Crystal  Space group  Case  Method  Remark  Result
(0001) face of β-Si$_{3}$N$_{4}$ bearing 6.0 NH$_{2}$ and 6.0 NH per 100 Å²  -  reaction N-Zr(C5H5)(NMe2)2* + N2H4 → N-Zr(C5H5)(NMe2)(NHNH2)* + HNMe2 (co-reactant's ligand exchange; following N-H* + ZrCp(NMe2)3 → N-Zr(C5H5)(NMe2)2* + HNMe2; the grafted Zr is bonded to one NH of the surface), slab area 1.50 nm² per cell  HSE06-D3(BJ)//r²SCAN+rVV10 with a ωB97M-V cluster correction  r2SCAN+rVV10 missed its lab check on barriers  reaction barrier with respect to the adsorbed initial state 0.94 eV; saddle-point energy relative to the reactant asymptote 0.44 eV; reverse barrier height measured from the adsorbed product state 0.55 eV; overall barrier for reaction and desorption, taken as the largest uphill energy difference from any earlier to any later state 0.94 eV
the reaction Zr(N(CH3)2)(Cp)* → Zr(Cp)* + N(CH3)2* on Al-terminated D023-ZrAl3(110)  -  -  r²SCAN+rVV10//rev-vdW-DF2  this method puts whole depositions too far uphill  energy change of the surface reaction, each species adsorbed on its own -0.36 eV
m-zirconium dioxide  -  Cl–F defect pair ($\mathrm{Cl_{O}}$–$\mathrm{F_{O}}$), charge +1, spin 1/2, on the O site with 3 Zr at a mean 2.09 Å and the O site with 3 Zr at a mean 2.09 Å, about C1 symmetry, nucleus: Zr with 7 O at 2.05 to 2.26 Å, 3.23 Å from the atom with the most spin  DD-PBE0 on HSE06 geometries  hardly checked against measurements for such a metal; much of the isotropic part may be the PAW potential's error; the isotropic part is numerically unsure by about 3 MHz; the orbital term is left out, and may be large; the isotropic part lacks core polarization  a$_{iso}$(⁹¹Zr) 5.07 MHz
Ni substituting for Ru at the coincidence interface of RuAl(110) with O-terminated α-quartz SiO2(0001)  -  one solute atom per 1.26 nm², matched at 10:6 surface cells, rotated by 0°, SiO2 strained by 1.1% and -1%  r2SCAN  not checked against measurements; an idealized interface, with no sites tried inside the SiO2; the partner has distorted; the host has moments that may be an artifact; the interface was relaxed in a higher electronic state  segregation energy at the most stable site, relative to a substitutional site in bulk RuAl (negative = favorable segregation) -0.66 eV
MeOH adsorbed on bare GaSb(110)  -  coverage 0.63 per nm², intact  RPBE-D3//r²SCAN+rVV10  the same calculation in r2SCAN+rVV10 missed its lab check  adsorption energy E$_{ads}$ (negative = exothermic) -0.64 eV
WSSe bilayer undergoing AbA BcB → AbA CaC interlayer sliding, layers Se-W-S (lower) and S-W-Se (upper) counted from the bottom  -  P = 4 GPa along the layer normal, ABC notation starting at the bottom, uppercase for anion sites  r²SCAN+rVV10  not checked against measurements  maximum interlayer shear stress 1094 MPa; 2D elastic tensor component C$_{11}$ of one layer 145.4 N/m; 2D elastic tensor component C$_{12}$ of one layer 30.0 N/m
CH$_{3}$N(CH$_{2}$)CH$_{2}$CH$_{2}$N(CH$_{3}$)CH$_{3}$ transfer from adsorbed Ni(CH$_{3}$N(CH$_{2}$)CH$_{2}$CH$_{2}$N(CH$_{3}$)CH$_{3}$)Cl$_{2}$ to the Al-terminated NiAl(100) surface to leave adsorbed NiCl$_{2}$  -  -  harmonic transition-state theory on optB88-vdW//rev-vdW-DF2  the same calculation in rev-vdW-DF2 missed its lab check on barriers  log10 of the forward rate coefficient in s⁻¹ at 200 °C 6.7; log10 of the forward rate coefficient in s⁻¹ at 300 °C 8.1; log10 of the forward rate coefficient in s⁻¹ at 400 °C 9.2; log10 of the reverse rate coefficient in s⁻¹ per surface site at 300 °C, for unit coverages of the reacting species 9.8
Cu substituting for Ni at the coincidence interface of Pnma NiSi(010) with Ta-terminated WC-type TaN(0001)  -  one solute atom per 1.42 nm², matched at 5:19 surface cells, rotated by 7.4°, TaN strained by 3.5% and -3%  r2SCAN  not checked against measurements; an idealized interface, with no sites tried inside the TaN  segregation energy at the most stable site, relative to a substitutional site in bulk NiSi (negative = favorable segregation) -0.70 eV
gaseous Mo(CO)(NH3)  -  name: ammine(carbonyl)molybdenum  G0W0@ωB97X-D3(BJ)//ωB97X-D3(BJ)  not checked against measurements  E$_{B}$ of occupied level 7 (numbered from the HOMO, degenerate levels grouped) 13.2 eV; E$_{B}$ of occupied level 8 (numbered from the HOMO, degenerate levels grouped) 13.6 eV; E$_{B}$ of occupied level 9 (numbered from the HOMO, degenerate levels grouped) 13.9 eV; E$_{B}$ of occupied level 10 (numbered from the HOMO, degenerate levels grouped) 14.3 eV; E$_{B}$ of occupied level 11 (numbered from the HOMO, degenerate levels grouped) 16.8 eV; E$_{B}$ of occupied level 12 (numbered from the HOMO, degenerate levels grouped) 18.4 eV
interstitial O near the orthorhombic Hf$_{0.5}$Zr$_{0.5}$O$_{2}$(100)/amorphous SiO$_{2}$ interface  -  a-SiO$_{2}$, 1.3 Å from interface 1, bonding 1 O + 1 Si (charge 0) / 1 Hf + 1 Si (charge -2)  HSE06  one site in one model  net spin moment of the cell at charge -1 1 μB; shortest bond length of the O atom, to Si, charge state -1 1.779 angstrom; IAO partial charge on O (charge state -1) -0.51 e; largest local magnetic moment by Hirshfeld analysis, on O, charge state -1 0.78 μB
a-GeSe$_{2}$  -  one CO molecule, at the migration bottleneck of one glass model, centred 2.44 Å from the nearest atom before gas insertion, tightest contact 2.56 Å from guest C to host Se  rev-vdW-DF2 on r²SCAN+rVV10 geometries  not checked against measurements; a learned potential made the glass; a lower path may be missing; counted from a lower form of the glass  overall diffusion barrier along the optimal minimum-energy path (MEP) through the glass, referenced to the lowest-energy site 1.02 eV
initially bare ZrN(100), after adsorbing 19.1 Cl per nm²  -  reaction Cl(g) → Cl(surface), 0.84 nm² cell  rev-vdW-DF2//r²SCAN+rVV10  not checked against measurements; a rebuilt layer, which a real surface needn't reach; its electronic state is in doubt; the slab may be too thin  mean energy of reaction for building up this coverage from zero -3.53 eV
GB diffusion of Ti in the Σ5 (310)[001] symmetric tilt GB of fcc Rh  -  -  PBEsol  the same calculation in r2SCAN missed its lab check  ΔE$_{seg}$ (reference: most stable solute site in bulk Rh, negative = segregation favored) -0.17 eV
tetragonal SrTiO3  I4/mcm  Cr on Ti's site, net spin 1 μB at charge +1 and 2 μB at charge 0  HISS  depends on the cell's size; may include a distortion of the host itself; such values missed their lab check  relaxation energy in charge state +1, from the equilibrium geometry of charge state 0 1.21 eV; mean number of phonons emitted (Huang–Rhys factor) on relaxing in charge state +1 from the charge 0 geometry 28; 1D effective phonon energy ħΩ, charge +1, +1/0 CCD 36 meV; relaxation energy in charge state 0, from the equilibrium geometry of charge state +1 1.38 eV; mean number of phonons emitted (Huang–Rhys factor) on relaxing in charge state 0 from the charge +1 geometry 34; 1D effective phonon energy ħΩ, charge 0, +1/0 CCD 35 meV
Ga(C$_{2}$H$_{5}$)F$_{2}$ + HF → GaF$_{3}$ + C$_{2}$H$_{6}$ (gas-phase protonolysis)  -  -  PW6B95-D3(BJ)//ωB97X-D3(BJ)  -  enthalpy change of the reaction at 298 K -60.6 kJ mol⁻¹
gaseous methylaluminium (AlMe)  -  Al atom (bonded to C), single molecule in vacuum  CCSD(T) with a fixed core hole on r²SCAN+rVV10 geometries  its lab check passed, but lacked some of these elements  ΔE$_{B}$(Al 2p3/2) relative to Al bound to 3 Cl in AlCl$_{3}$(g) -2.03 eV
amorphous Al$_{2}$O$_{3}$ surface with OH at an areal density of 7.2 nm⁻²  -  C atom (bonded to 2 C and Si) of intact adsorbed SiPh(OMe)3, adsorbate coverage of 0.45 per nm²  HSE06 ΔSCF on r²SCAN+rVV10 geometries  not checked against measurements; one small patch, and a learned potential made the glass; the surface is metastable, as it has a lower form  core-level C 1s binding-energy shift (relative to C bonded to 2 C and Si in gaseous SiPh(OMe)3) 0.19 eV
amorphous In-Ga-Zn oxide (In:Ga:Zn = 3:1:1)  -  O atom (bonded to 4 In; to 3 In without the defect; 3.74 Å from the defect) at an O vacancy with one H 3.4 Å away (charge -1; as H on metal; the missing O was bonded to 2 In, 1 Ga and 1 Zn; the metals nearest to the vacant site are In at 1.9 Å, In at 1.9 Å, In at 2.5 Å, Zn at 2.5 Å and Ga at 3.3 Å)  r2SCAN  such values missed their lab check; a learned potential made the glass; metals trap two of the electrons, and in HSE06 such forms are almost never as stable as charge +1  oxygen-17 quadrupolar coupling C_Q -3.01 MHz; quadrupolar asymmetry 0.55
shorted metal-ferroelectric-metal structure of Pca2_1 ZrO$_{2}$(111) with Ru(0001) as top and bottom electrodes  -  6 cation planes thick, hcp Ru strained to fit the film, abrupt single-domain model, polarization counted from cubic fluorite, with 1/2 N added for each outermost cation at its top interface, polarized toward the top interface  PBEsol with a finer k-mesh on r²SCAN+rVV10 geometries  not checked against measurements; includes any change in the interface's reconstruction  ΔE(stoichiometric → N-rich interface), with N taken from N$_{2}$ at 0 K, uncorrected -1.14 eV per N added
H_i near the SiO$_{2}$/Si-strained Si$_{0.75}$Ge$_{0.25}$(001) interface  -  0.9 Å into the amorphous SiO2 from interface 2, bonded to 1 O at charge +1, bonded to 1 Si at charge -1, Fermi level at the VBM of Si0.75Ge0.25, against H2 molecules  HSE06  one site in one model; its rebonding leaves an atom further out short of a bond; not checked against measurements  E^f (q = 0) 1.36 eV
OH-functionalized amorphous SiO$_{2}$ (4.1 groups/nm²)  -  reaction O-H* + O-GeBr3* → (O)2GeBr2* + HBr (later ligand exchange; following O-H* + GeBr4 → O-GeBr3* + HBr; the grafted Ge is bonded to one O of the surface), slab area 1.45 nm² per cell  rev-vdW-DF2//r²SCAN+rVV10  not checked against measurements; one patch of a glass that a learned potential made  reaction energy to the separated products 0.97 eV; reaction energy with the products still adsorbed 0.73 eV; desorption energy of the gaseous byproduct 0.24 eV
HfO2  Pca21  Sc on Hf's site next to interstitial H, charge -1, spin 1/2, about C1 symmetry, nucleus: Hf with 7 O at 2.03 to 2.27 Å, 4.71 Å from the atom with the most spin  r²SCAN on HSE06 geometries  hardly checked against measurements for such a metal; this charge is never the stable one; the electron may be partly the host's own; the orbital term is left out, and may be large; the isotropic part lacks core polarization  isotropic component of the ¹⁷⁷Hf hyperfine tensor 19.9 MHz; dipolar ¹⁷⁷Hf hyperfine coupling constant T (A∥ = a$_{iso}$ + 2T) 0.56 MHz
hafnium silicate  I4$_{1}$/amd  Si–H defect pair ($\mathrm{Si_{Hf}}$–$\mathrm{H_{i}}$), charge 0, spin 1/2, about C1 symmetry, nucleus: O with 1 H at 0.98 Å, 1 Si at 1.64 Å and 1 Hf at 2.28 Å, 2.87 Å from the atom with the most spin  HSE06  this charge is never the stable one  integrated p spin density inside the atomic PAW sphere 0.020 electrons
rutile titanium dioxide  P4$_{2}$/mnm  Al–H defect pair ($\mathrm{Al_{Ti}}$–$\mathrm{H_{i}}$), charge +1, spin 1/2, about C1 symmetry, nucleus: O with 3 Ti at 1.95 to 2.00 Å, 2.77 Å from the atom with the most spin  HSE06  -  integrated p spin density inside the atomic PAW sphere 0.020 electrons